Simulation summary

Q: What does ωB97M-V//ωB97X-D3(BJ) give for SiH2I2 + (CH3)2NNH2 → SiH2INHN(CH3)2 + HI (gas-phase protonolysis) (remark: this method missed its lab check on activation energies)?
A: The activation enthalpy at 298 K (from separated reactants, singlet path) is 8.8 kJ/mol.

Q: What does PW6B95-D3(BJ)//ωB97X-D3(BJ) give for the gas-phase ligand exchange AlH(CH3)2 + SiF4 → AlH(CH3)F + SiF3CH3 (remark: not checked against measurements)?
A: The activation enthalpy at 298 K (from separated reactants, singlet path) is 23.9 kJ/mol.

Task: estimate the ωB97M-V//ωB97X-D3(BJ) result for the gas-phase protolysis BH2Br + H2 → BH3 + HBr (remark: this method missed its lab check on activation energies).
Answer: activation enthalpy at 298 K (from separated reactants, singlet path) 91.6 kJ/mol

Q: What does PBE0-D3(BJ)//ωB97X-D3(BJ) give for the gas-phase protolysis SiH2ClN(CH3)2 + HCl → SiHCl2N(CH3)2 + H2 (remark: the same calculation in ωB97M-V missed its lab check on activation energies)?
A: The activation enthalpy at 298 K (from separated reactants, singlet path) is 111.2 kJ/mol.

Task: estimate the r2SCAN-D4//ωB97X-D3(BJ) result for Ti(NH2)2Br2 + NH3 → Ti(NH2)3Br + HBr (gas-phase protonolysis) (remark: the same calculation in ωB97M-V missed its lab check on activation energies; the saddle lies below the separated products).
Answer: activation enthalpy at 298 K (from separated reactants, singlet path) 41.8 kJ/mol

Q: What does ωB97M-V//ωB97X-D3(BJ) give for Nb(CH3)3Cl2 + Zn(C2H5)2 → Nb(C2H5)(CH3)2Cl2 + Zn(C2H5)(CH3) (gas-phase ligand exchange) (remark: not checked against measurements; a lower saddle may exist)?
A: The activation enthalpy at 298 K (from separated reactants, singlet path) is 16.2 kJ/mol.